In2NbS2 (P-6m2) by r2SCAN+rVV10 -> density 5.90 g/cm³, cohesive energy 4.50 eV/atom, states at Fermi level 0.266 per eV per atom
Na3W2O7 (P4_2/mnm) by r2SCAN+rVV10 -> density 6.33 g/cm³, energy above competing phases 39 meV/atom, cohesive energy 5.65 eV/atom, states at Fermi level 0.22 per eV per atom
Fe3Al (I4/mmm) by DFT-r2SCAN -> density 6.66 g/cm³, energy above competing phases 30 meV/atom, cohesive energy 4.55 eV/atom, states at Fermi level 0.53 per eV per atom; vs measured: Fe3Al (DO3, Fm-3m): density 6720 kg/m³ (nominal Fe3Al, alloy listed with about 2.5 wt% Cr and 1 wt% Nb)
BeSiSb2 (Pna2_1) by DFT-r2SCAN -> density 4.75 g/cm³, energy above competing phases 46 meV/atom, cohesive energy 3.35 eV/atom
V3P2S (P6_3/mmc) by DFT-PBEsol -> density 5.34 g/cm³, energy above competing phases 5 meV/atom, states at Fermi level 0.54 per eV per atom
Tl5AlO4 (P2_1/c) by DFT-r2SCAN -> density 8.41 g/cm³, energy above competing phases 36 meV/atom, cohesive energy 3.83 eV/atom
Sc5SiSe4 (I4/m) by DFT-r2SCAN -> density 4.61 g/cm³, energy above competing phases 4 meV/atom, cohesive energy 5.16 eV/atom, states at Fermi level 0.48 per eV per atom
BaLa6In (P4/mmm) by DFT-r2SCAN -> density 6.04 g/cm³, cohesive energy 3.65 eV/atom, states at Fermi level 0.966 per eV per atom